Calculated properties

Q: What does r2SCAN+rVV10 give for Pr3GaO6 (#36)?
A: The G is 54 GPa and the Young's modulus of elasticity is 143 GPa.

Measurements on Bi12SiO20 (I23) find a shear modulus of 33 GPa and a Young's modulus of 84 GPa.
Task: estimate the r2SCAN meta-GGA result for sillenite bismuth silicon oxide.
Answer: G 31 GPa and Young's modulus of elasticity 80 GPa

Task: estimate the r2SCAN+U result for Li3V5O10 (#2).
Answer: G 69 GPa and Young's modulus of elasticity 167 GPa

Q: What does r2SCAN+rVV10 give for Pt2SeS (#115)?
A: The G is 28 GPa and the Young's modulus of elasticity is 78 GPa.

Task: estimate the r2SCAN meta-GGA result for Ag4(SO4)Te (#198).
Answer: G 16 GPa and Young's modulus of elasticity 43 GPa

Task: estimate the r2SCAN meta-GGA result for Mg5Zr3 (P4/mmm).
Answer: G 34 GPa and Young's modulus of elasticity 85 GPa

Task: estimate the r2SCAN meta-GGA result for Ta2V3Si (#194).
Answer: G 77 GPa and Young's modulus of elasticity 205 GPa

Q: What does r2SCAN+rVV10 give for Ni4Be3Ge (#123)?
A: The G is 98 GPa and the Young's modulus of elasticity is 253 GPa.

Task: estimate the r2SCAN+rVV10 result for Y4CdS2 (#63).
Answer: G 36 GPa and Young's modulus of elasticity 94 GPa

Q: What does r2SCAN+rVV10 give for HgInPTe (#160)?
A: The G is 20 GPa and the Young's modulus of elasticity is 53 GPa.

Task: estimate the r2SCAN meta-GGA result for ilmenite-type zinc metastannate (#148).
Answer: G 48 GPa and Young's modulus of elasticity 131 GPa

Q: What does r2SCAN+U give for ZnMoO4 (P2/c)?
A: The G is 40 GPa and the Young's modulus of elasticity is 110 GPa.